| crystal | functional | total energy change from the initial state [eV] |
|---|---|---|
| Si: silicon with 3 O added and 1 Si removed, structure f0113b | PBEsol | -0.37 |